Formula & Case & Functional & Remark & ⁶⁷Zn isotropic hyperfine parameter A$_{iso}$ [MHz] & Principal ⁶⁷Zn HFCC (smallest in magnitude) [MHz] & Intermediate-magnitude principal value of the ⁶⁷Zn hyperfine tensor [MHz] & Principal ⁶⁷Zn hyperfine coupling constant of largest magnitude [MHz] \\
\hline
amorphous InGaZnO$_{4}$ quenched at 3 K/ps & Zn atom (neighbours O at 1.91, 1.95 and 1.98 Å; nearest metal In at 2.95 Å; 2.08 Å from the defect) at an O vacancy (charge +1; the missing O was bonded to 1 Ga and 3 Zn; nearest metals Ga at 1.8 Å, Zn at 2.1 Å, Zn at 2.9 Å, Zn at 3.1 Å and Ga at 3.3 Å) & LAK on r2SCAN geometries & not checked against measurements; a learned potential made the glass; it may ionize in a larger cell; the isotropic part lacks core polarization; this form is never the stable one in HSE06 & 33.3 & 29.1 & 32.1 & 38.7 \\